Formula	System	Method	Remark	log10 rate of the lowest-barrier H<sub>2</sub> diffusion hop, in s⁻¹, charge state 0, T = 100 °C	log10 rate of the lowest-barrier H<sub>2</sub> diffusion hop, in s⁻¹, charge state 0, T = 250 °C	log10 rate of the lowest-barrier H<sub>2</sub> diffusion hop, in s⁻¹, charge state 0, T = 400 °C
an interstitial H2 molecule in amorphous InGaZnO4	mean over sites beside voids	HISS + transition-state theory with r2SCAN prefactors	a learned potential made the glass; not checked against measurements	-1.0	2.9	5.0
H<sub>2</sub> interstitial in amorphous In-Zn oxide with a cation ratio of In:Zn = 1:1	averaged over void-adjacent sites	HSE06 + transition-state theory with r2SCAN prefactors	a learned potential made the glass; not checked against measurements	-2.8	1.5	3.9